First-principles data

At the PBEsol level, MgZrSb in I4/mmm shows a lowest optical phonon at the zone centre (negative if imaginary) of 86.34 cm⁻¹. At the HSE06 level, Cl(O) (site 3 of 4) in As1 Nb1 O4 in Pc (1/16 substitution) shows a lattice constant a of 5.280 Å, a lattice constant b of 5.563 Å, a lattice constant c of 5.833 Å, a mean distance from the doped site to its 2 nearest neighbours of 2.400 Å and a change in volume per atom of 7.167 %.